First-principles data

[DFT-PBEsol] ZnHgSnGeP4 (space group I-4): transverse elastic wave velocity in the polycrystal = 2.712 km/s, Debye temperature (elastic) = 319.9 K
[DFT-PBEsol] K2 Li1 Na1 Te4 Zn2 (space group C222): transverse elastic wave velocity in the polycrystal = 1.455 km/s, Debye temperature (elastic) = 157.8 K
[DFT-PBEsol] Hf3 In2 Ti3 (space group C222): transverse elastic wave velocity in the polycrystal = 2.515 km/s, Debye temperature (elastic) = 310.5 K
[Stillinger-Weber (force field)] Cd2 Se1 Te5 Zn4 (space group Cm): transverse elastic wave velocity in the polycrystal = 1.982 km/s, Debye temperature (elastic) = 214.7 K
[MACE-MPA-0 (machine-learned potential)] Al1 Bi2 O6 Sc1 (space group R3): transverse elastic wave velocity in the polycrystal = 2.595 km/s, Debye temperature (elastic) = 366.3 K
[DFT-PBEsol] Al1 Ba1 Ga1 Se6 Si1 (space group P1): transverse elastic wave velocity in the polycrystal = 1.793 km/s, Debye temperature (elastic) = 201.6 K
[PET-OMAD-S (machine-learned potential)] Al3 Ga1 Sb2 Sn1 Te1 (space group Cm): transverse elastic wave velocity in the polycrystal = 2.372 km/s, Debye temperature (elastic) = 254.5 K
[DFT-r2SCAN] As2 S1 Se5 Sn3 (space group P1): transverse elastic wave velocity in the polycrystal = 1.476 km/s, Debye temperature (elastic) = 161.9 K
[optPBE-vdW] NaAuBaTe2 (space group P2/c): transverse elastic wave velocity in the polycrystal = 1.181 km/s, Debye temperature (elastic) = 119.2 K
[DFT-PBEsol] Al1 Ga3 In4 P8 (space group P4̄m2): transverse elastic wave velocity in the polycrystal = 3.034 km/s, Debye temperature (elastic) = 355.4 K
[DFT-PBEsol] Ag3 Nb1 Se2 Te2 (space group Cmm2): transverse elastic wave velocity in the polycrystal = 1.465 km/s, Debye temperature (elastic) = 157.4 K
[PET-MAD-S 1.6 (machine-learned potential)] As1 Au2 Cs2 P1 Rb2 (space group Pm): transverse elastic wave velocity in the polycrystal = 1.232 km/s, Debye temperature (elastic) = 126.2 K
[DFT-PBEsol] Ca2 Ge1 O8 Si1 Sr2 (space group C2): transverse elastic wave velocity in the polycrystal = 3.013 km/s, Debye temperature (elastic) = 414.7 K
[DFT-r2SCAN] Ac1 Lu3 O6 (space group Cm): transverse elastic wave velocity in the polycrystal = 2.214 km/s, Debye temperature (elastic) = 306.0 K
[DFT-PBEsol] Al3 Ga2 P2 Sb3 (space group R3m): transverse elastic wave velocity in the polycrystal = 2.876 km/s, Debye temperature (elastic) = 324.6 K
[MACE-MPA-0 (machine-learned potential)] Mo3 Nb3 Pt1 Ta1 (space group Pmmm): transverse elastic wave velocity in the polycrystal = 2.647 km/s, Debye temperature (elastic) = 345.1 K